According to r²SCAN+rVV10, harmonic, YPdSb in F-43m has a single-axis r.m.s. atomic displacement √⟨u²⟩ of Sb at T = 298 K (r2SCAN with van der Waals correction) of 0.0735 Å.